Computed values

With MACE-MPA-0 (machine-learned potential), we obtain for Pu4Se3S in Pm-3m a ΔEf of -1.70 eV atom⁻¹.
With DFT (r2SCAN), we obtain for Sn2GeSi in Ama2 a ΔEf of 0.14 eV atom⁻¹.
With DFT (r2SCAN), we obtain for NaIn2I3 in Immm a ΔEf of -0.94 eV atom⁻¹.
With r²SCAN+SOC, we obtain for Sc4Ir3Ag in R-3m (remark: doubtful: it includes the strain energy of another functional's geometry) a ΔEf of -0.92 eV atom⁻¹.
With r²SCAN-L, we obtain for Ta4InC3 in P63/mmc (remark: doubtful: it includes the strain energy of another functional's geometry) a ΔEf of -0.58 eV atom⁻¹.
With r²SCAN+SOC, we obtain for K2TeBr4I2 in C2/m (remark: doubtful: it includes the strain energy of another functional's geometry) a ΔEf of -1.17 eV atom⁻¹.
With vdW-DF-C09, we obtain for CoNi4Si10 in I4/m (remark: doubtful: it includes the strain energy of another functional's geometry) a ΔEf of -0.43 eV atom⁻¹.
Calculations on Ba2SrZn2Ga2 in R-3m with PET-OMat-S (machine-learned potential) yield a ΔEf of -0.30 eV atom⁻¹.